First-principles data

HSE predicts that orthorhombic ZnBeMgTe3 [Imm2, orthorhombic] has a V/N of 28.1 A^3/atom.
SCAN gives triclinic SeTe2 [P1, triclinic] (-1% biaxial strain parallel to (001)) a calculated E_g of 0.62 eV.
In experiments on CaO (Fm-3m), the formation enthalpy is -151.9 kcal/mol (cubic). HSE predicts that CaO (quicklime) (remark: doubtful: it includes the strain energy of another functional's geometry) has a formation energy of -3.03 eV/atom.
HSE gives tetragonal Hf2GeAs3 [P-4m2, tetragonal] (remark: doubtful) a N(E) within ~0.4 eV of E_F of 0.312 states/eV per atom.